DFT results

According to HSE, a GaCuSeS(010) slab (Cc) (Cu termination above GaSeS, from the bulk band edges) has an electron affinity χ of 4.07 eV.

According to r²SCAN, the (10-14) surface of Mg2SeS (R-3m) (ending in Mg2SeS over Mg2SeS, from the bulk band edges) has an electron affinity χ of 2.60 eV.

At the HSE level, C on N's site next to Zr on Al's site in wurtzite AlN (P63mc) (remark: C_N–Zr_Al(+4) may not be converged; C_N(+5) may not be converged) shows an E$_b$ for Fermi energy at the valence band edge (positive means attraction) of -1.12 eV.

At the r²SCAN level, a zinc silicate(100) slab (I-42m) (2 O termination above Zn$_2$Si) shows a Δz of surface O (positive away from the slab center) of 0.03 Å.

At the r²SCAN level, a Zn$_5$Cu$_2$Ni(001) slab (I4/mmm) (NiZn termination above 2 Zn) shows a WF of 4.39 eV.

According to r²SCAN, a randomly mixed alloy of Ta$_{0.267}$Mo$_{0.733}$B (Cmcm) has a volume per atom of 10.5 Å³ per atom.

According to r2SCAN with HSE06 band edges, a substitutional Sb impurity at the Sn site in Sn$_2$Al$_2$Ca$_2$O$_9$ (Pbcn) (growth conditions giving the lowest defect formation energy) has an energy of formation for net charge +1 with the electron chemical potential at the VBM of -3.14 eV and an energy of formation for net charge -1 with the electron chemical potential at the VBM of 5.31 eV.

According to r2SCAN with HSE06 band edges, a substitutional F impurity at the O site in GeTa$_2$O$_6$ (Cc) (Wyckoff position 4a (0.42, 0.42, 0.08)) (remark: further charges may be stable) has a photoluminescence linewidth at 300 K for recombination of a valence-band hole with the defect in charge state 0 of 0.57 eV.

According to r²SCAN, a ZrCrCuS$_4$(110) slab (Imma) (a half layer of Cu termination above S, from the bulk band edges) has an electron affinity χ of 5.08 eV.

At the r2SCAN+rVV10 level, a Ba$_2$GeSe$_2$S$_2$(10-1) slab (P2$_1$/m) (Ba termination above S) shows a Δz of surface Ba (positive away from the slab center) of -0.21 Å.

At the r²SCAN level, a tantalum(V) oxide(203) slab (Pmma) (2 O termination above TaO$_2$, from the bulk band edges) shows an ionisation energy of 6.49 eV.

At the r2SCAN with HSE06 band edges level, N on O's site in Sm2Ti2O5S2 (I4/mmm) (site 8g at 0 0.5 0.1, in the growth that favours it most) shows a defect formation enthalpy with the Fermi energy at midgap of 1.31 eV.